DFT results

* cubic scandium pyrogermanate (Sc2Ge2O7) (Fd-3m, No. 227), ion: Cu, by: interstitial, directions: 1: a search for hops corrected in HSE06 (with a learned potential, which alone relaxed some or all structures) HSE06 diffusion barrier for interstitial copper along the most favourable path 1.90 eV
* rhombohedral BiAlO3, ion: Cu, by: interstitial, directions: 1: a search for hops corrected in HSE06 (with a learned potential, which alone relaxed some or all structures) HSE06 diffusion barrier for interstitial copper along the most favourable path 1.32 eV
* CF-type monocalcium aluminate, ion: Cu, by: interstitial, directions: 1: HSE06 (on a learned potential's structures, which DFT didn't relax again where its forces were small, with any size correction from that potential's own relaxations, and in HSE06's lattice) HSE06 diffusion barrier for interstitial copper along the most favourable path 0.15 eV
* cubic lithium orthotantalate (Li3TaO4) (I-43m, No. 217), ion: Cu, by: interstitial, directions: 1: a search for hops corrected in HSE06 (with a learned potential, which alone relaxed some or all structures) (remark: here with no correction for the supercell's size) HSE06 diffusion barrier for interstitial copper along the most favourable path 0.27 eV
* orthorhombic Ba2CeO4 (Pbam, No. 55), ion: Cu, by: interstitial, directions: 1: a search for hops corrected in HSE06 (with a learned potential, which alone relaxed some or all structures) HSE06 diffusion barrier for interstitial copper along the most favourable path 0.84 eV
* triclinic Ni17Ga6O26 (P1, No. 1), ion: Cu, by: interstitial, directions: 1: a search for hops corrected in HSE06 (with a learned potential, which alone relaxed some or all structures) HSE06 diffusion barrier for interstitial copper along the most favourable path 3.33 eV
* MgSb2O6 (P42/mnm), ion: Cu, by: interstitial, directions: 1: HSE06 (on a learned potential's structures, which DFT didn't relax again where its forces were small, with any size correction from that potential's own relaxations, and in HSE06's lattice) HSE06 diffusion barrier for interstitial copper along the most favourable path 1.07 eV
* monoclinic Cu2SiTeSe2 (Cc, No. 9), ion: Cu, by: interstitial, directions: 1: a search for hops corrected in HSE06 (with a learned potential, which alone relaxed some or all structures) HSE06 diffusion barrier for interstitial copper along the most favourable path 0.25 eV
* orthorhombic Al3BO6 (Pnma, No. 62), ion: Cu, by: interstitial, directions: 1: HSE06 (on a learned potential's structures, which DFT didn't relax again where its forces were small, with any size correction from that potential's own relaxations, and in HSE06's lattice) HSE06 diffusion barrier for interstitial copper along the most favourable path 1.44 eV
* monoclinic BeB2O4 (Cc, No. 9), ion: Cu, by: interstitial, directions: 1: a search for hops corrected in HSE06 (with a learned potential, which alone relaxed some or all structures) HSE06 diffusion barrier for interstitial copper along the most favourable path 3.87 eV
* monoclinic SnNb2O7 (C2/c, No. 15), ion: Cu, by: interstitial, directions: 1: a search for hops corrected in HSE06 (with a learned potential, which alone relaxed some or all structures) HSE06 diffusion barrier for interstitial copper along the most favourable path 1.27 eV
* monoclinic Mg7Mn8Sc4O21 (C2/m, No. 12), ion: Cu, by: interstitial, directions: 1: HSE06 (on a learned potential's structures, which DFT didn't relax again where its forces were small, with any size correction from that potential's own relaxations, and in HSE06's lattice) HSE06 diffusion barrier for interstitial copper along the most favourable path 3.33 eV